First-principles data

magnesium orthosilicate (space group Cmc21) | HSE06 | computed smallest direct gap: 6.730 eV; vs lab value: Mg2SiO4 (forsterite, Pnma): band gap 8.7 eV (300 K, normal-incidence specular reflectance)
BaMgC2O6 (space group R-3), on the lattice of SrMgC2O6 | HSEsol | computed smallest direct gap: 6.208 eV
Co2CaSi2 (space group I4/mmm) | PBEsol+DMFT | largest lasting moment of a d shell in the paramagnet: 0.073 μB | largest instantaneous moment of a d shell: 1.349 μB | mass enhancement of the quasiparticles: 1.213
V3ZrB8 (space group P6/mmm) | PBEsol | elastic constant C33: 489.8 GPa | elastic constant C44: 250.7 GPa | Poisson's ratio (Hill average): 0.160 | longitudinal speed of sound in a polycrystal: 10.55 km/s | transverse speed of sound in a polycrystal: 6.714 km/s | elastic Debye temperature: 1088 K
Ga4S4TeSe (space group Imm2) | SOGGA | computed smallest direct gap: 2.129 eV
PtRh2Co (space group I-4m2), cell parameters taken from RuRh2Pt | r²SCAN (remark: without LO-TO splitting) | highest zone-center phonon: 218 cm⁻¹
AgCu (space group R-3m) | PBEsol | density of states within about 0.2 eV of the Fermi level: 0.286 states/eV per atom | mean Fermi velocity: 12.13 10⁵ m/s | shear modulus (Hill average): 43.46 GPa | Young's modulus (Hill average): 118.0 GPa | elastic constant C11: 212.7 GPa | elastic constant C12: 109.4 GPa
Ga3Al5As4Bi4 (space group R3m), on the lattice of Ga3Al5As4Sb4 | HSE06 | computed band gap: 0.00 eV
POF (space group Pna21) | GW (G₀W₀@PBEsol) | computed band gap: 6.24 eV
magnesium thioaluminate (space group P-42m) | r²SCAN+D3(BJ)-ATM | highest zone-centre vibration of the computed cell: 495.2 cm⁻¹
ordered Ga0.75Al0.25N (space group P3m1), -1.2% (0001) biaxial strain | r²SCAN | volume: 11.0 Å³ per atom
Ti2ZrN3 (space group P4/nmm) | PBEsol | bulk modulus: 276 GPa
InPt2Sc (space group I-4m2) | PBEsol | computed band gap: 0.00 eV
CoFeMn2Ba2P4 (space group C222), under 6 GPa | PET-OMAD-S (machine-learned potential) | volume: 16.4 Å³ per atom
ReTiSSe3 (space group P3m1) | rVV10 | lowest optical phonon at the zone centre (negative if imaginary): 29.76 cm⁻¹
CaYIr4 (space group F-43m), +3% biaxial strain in the (001) plane | r²SCAN (remark: without LO-TO splitting) | highest zone-center phonon: 231 cm⁻¹